[optB88-vdW//r2SCAN+rVV10] SiOCH modeled as methylated amorphous SiO₂ with 2.8 Si-CH₃ and 1.4 OH groups per nm², following O-H* + MoOF₄ → O-MoOF₃* + HF, reaction MoOF3* + H2 → MoHF3(OH)*, in-plane cell area 1.45 nm² (remark: not checked against measurements; one patch of a glass that a learned potential made; the reference surface relaxed to a lower form; the slab may have a lower form): ΔE‡ relative to the separated reactants = 2.09 eV, ΔE, separated reactants → adsorbed products = 1.07 eV
[optB88-vdW//r2SCAN+rVV10] clean Ru(0001), reaction [C4H10O3P]H* + HfCp(NMe2)3 → [C4H10O3P]Hf(C5H5)(NMe2)2* + HNMe2 (HfCp(NMe2)3 = (cyclopentadienyl)tris(dimethylamido)hafnium) at a full inhibitor layer of butylphosphonic acid (bound by BuPO3H2 → PC4H10O3* + ½ H2; 5.7 per nm²), in-plane cell area 1.57 nm² (remark: not checked against measurements; from a constrained structure, not a true saddle; its electronic state is in doubt; the reference layer relaxed to a lower form): ΔE‡ relative to the separated reactants = 5.37 eV, reaction barrier from the adsorbed state = 6.25 eV
[rev-vdW-DF2//r2SCAN+rVV10] amorphous Si₃N₄ with 4.3 NH₂ and 4.3 NH per 100 Å² of surface, reaction [C5H8O2]H* + RuO4 → [C5H8O2]ORuO2(OH)* at a full inhibitor layer of pivalic acid (bound by tBuCOOH + NH2* → C5H9O2* + NH3; 3.4 per nm²), in-plane cell area 1.16 nm² (remark: not checked against measurements; an unconfirmed saddle; its edge-sharing tetrahedra may be unusually reactive; one patch of a glass that a learned potential made; the slab has a lower form): ΔE‡ relative to the separated reactants = 0.96 eV